Computed values

Calculations on the reaction cyclo[C(C(CH)(CH2))CH(O)CHC(C)CHCH]* + O* → cyclo[C(C(C)(CH2))CH(O)CHC(C)CHCH]* + OH* on Ru(0001) with RPBE//rev-vdW-DF2 yield an activation barrier from the separately adsorbed reactants of 1.61 eV.
Calculations on the reaction O-[C3H9Si]* + Hf(NMe2)4 → O-Hf(NMe2)3* + [C3H9Si]NMe2 (Hf(NMe2)4 = tetrakis(dimethylamido)hafnium) at a full inhibitor layer of (diethylamino)trimethylsilane (bound by SiMe3(NEt2) + H* → SiC3H9* + C4H11N; 2.5 per nm²), less one molecule per cell, on non-crystalline HfO2 with 6.7 surface OH groups per square nanometer (supercell area 1.19 nm², p_gas = 10 Pa) with transition-state theory on ωB97M-V//r2SCAN+rVV10 (remark: not checked against measurements; an unconfirmed saddle; one patch of a glass that a learned potential made; other bonds change too; with estimated vibrations) yield a log10 of the rate constant of the reaction from the adsorbed state in s⁻¹ (250 °C) of -6.8.
With r2SCAN+rVV10//rev-vdW-DF2, we obtain for the reaction Ir(EtCp)(cod)* → Ir(cyclo[C(CHCH3)CHCHCHCH])(cod)* + H* on Ir(211) (cod: 1,5-cyclooctadiene) (remark: this method puts whole depositions too far uphill) a reaction energy (each species adsorbed separately) of -1.01 eV.
Calculations on S on Si's site next to interstitial O in diamond cubic Si (space group Fd-3m) (charge +2, Cs symmetry, atom: the defect's O, with 2 Si as neighbours) with r2SCAN yield an on-site force constant (stiffest axis, with all other atoms held) of 58.0 eV/Å², an on-site force constant (middle axis, with all other atoms held) of 4.58 eV/Å² and an on-site force constant (softest axis, with all other atoms held) of 1.58 eV/Å².